DFT results

When P at the Σ5 (310)[001] symmetric tilt boundary in body-centred cubic W (interstitial, 6.3 solute atoms/nm²) is calculated with LAK + Landauer transport (remark: the same calculation in r2SCAN missed its lab check on pure metals' clean boundaries; the solute changed the boundary's structure; may not be converged), the specific resistance added to the clean boundary's is 0.46 fΩ m², the specific resistance is 1.74 fΩ m², the mean electron reflection probability is 57.2 % and the Landauer conductance per area is 0.3281 ×10¹⁵ S/m². We ran LAK + Landauer transport on Ru at the Σ3 (111)[1-10] symmetric tilt grain boundary (coherent twin) in fcc Ir (substituting for Ir, 5.21 solute atoms per nm²) (remark: the same calculation in r2SCAN missed its lab check on pure metals' clean boundaries; the solute hardly binds there; the solute's site lies off the boundary plane; may not be converged) and found that its specific resistance added to the clean boundary's is 0.0368 fΩ m², its specific resistance is 0.136 fΩ m², its mean electron reflection probability is 20.2 % and its Landauer conductance per area is 1.483 ×10¹⁵ S/m².